Simulation summary

We ran r2SCAN+rVV10 on the reaction O-H* + MoCl5 → O-MoCl4* + HCl at a full inhibitor layer of pyrrole (bound by pyrrole + OH* → C4H4N* + H2O; 2.7 per nm²), less one molecule per cell, on amorphous Al₂O₃ surface bearing 7.2 OH groups per nm² (1.11 nm² of surface per supercell) (remark: not checked against measurements; one patch of a glass that a learned potential made; the slab has a lower form) and found that its E(adsorbed products) − E(separated reactants) is -1.48 eV.
We ran r2SCAN+rVV10//rev-vdW-DF2 on the reaction Rh(acac)(CO)* → Rh(acac)* + CO* on Rh(211) (acac: acetylacetonate) (remark: this method puts whole depositions too far uphill; the slab's lower magnetic state isn't used) and found that its reaction energy with each species adsorbed separately is -0.25 eV.
When the reaction Ta(NMe2)5 → Ta(NMe2)4* + NMe2* (Ta(NMe2)5 = pentakis(dimethylamido)tantalum) at a full inhibitor layer of bis(dimethylamino)dimethylsilane (bound by SiMe2(NMe2)2 → SiC6H17N2* + ½ H2; 1.9 per nm²) on clean (0001) surface of ruthenium (1.57 nm² of surface per supercell) is calculated with r2SCAN+rVV10 (remark: not checked against measurements; a product has no bond to the surface, and might desorb; the inhibitors move aside, over an unknown barrier), the E(adsorbed products) − E(separated reactants) is 0.80 eV.
We ran rev-vdW-DF2//r2SCAN+rVV10 on the etch step (*O)2SnF2 + HF(g) + H2O(g) → (*O)SnF3···*OH + H2O(g) (HF adding across the Sn-O back bond, with H2O as the proton's relay; once the site has reacted with 1 HF; Sn in place of the reacting Si atom; the site also has a dative bond to *OH) on (101)-oriented α-cristobalite SiO₂ with 4.9 single surface silanol groups per square nanometer (simulation box with 1.63 nm² in-plane area) (remark: not checked against measurements) and found that its reaction energy ΔE_r (free reactants → free products) is -0.72 eV.